KNa2Li(SO4)2 (C2/c) | r2SCAN (remark: without LO-TO splitting) | highest zone-center phonon: 1213 cm-1